DFT results

compound	space group	system	functional	surface energy σ [J/m2]
ZrTa<sub>2</sub>(10-10) surface	P6<sub>3</sub>/mmc, No. 194	film 4.8 angstroms in thickness	GGA-PBEsol	2.19